LaICl3 (space group P2_1/m)
functional: r2SCAN+rVV10
formation energy per atom: -2.24 eV/atom

AmCmO3 (space group P3m1)
functional: HSE06 hybrid DFT
calculated min. direct gap: 3.13 eV

Cs2VO2(AsO4) (space group Pmc2_1)
functional: r2SCAN meta-GGA
V/N: 19.4 Å^3/atom

K3Ni2F8 (space group Amm2)
functional: r2SCAN+U
ρ_calc: 3.55 g/cm3
energy above the convex hull of competing phases: 21 meV atom⁻¹

TlHgSeS (space group C2)
functional: a fit to the RPA's screening (on r2SCAN's bands)
range-separation parameter of the model dielectric function: 1.18 Å⁻¹

MgInGaO4 (space group R3m)
functional: r2SCAN meta-GGA
magnetic moment per atom: 0.00 μ_B/atom

KB6 (space group Pm-3m)
functional: DFT (PBE)
formation energy per atom: -0.03 eV/atom

MgVO4H2 (space group P2/c)
functional: r2SCAN+D3
V/N: 7.8 Å^3/atom

Na2Ca3V2F12 (space group C2/m)
functional: r2SCAN+U
V/N: 13.7 Å^3/atom

EuNiIr (space group P4_122)
functional: r2SCAN meta-GGA
maximum local moment m_max: 6.70 μB
magnetization: 1.52 T
absolute value of the spin polarization at EF: 62 %
magnetic energy difference ΔE = E_other − EFM (lowest-energy other order): 48 meV per magnetic atom

K2Au7As4 (space group C2)
functional: r2SCAN meta-GGA
V/N: 26.6 Å^3/atom

Re2B3 (space group R-3m)
functional: DFT (PBE)
V/N: 9.8 Å^3/atom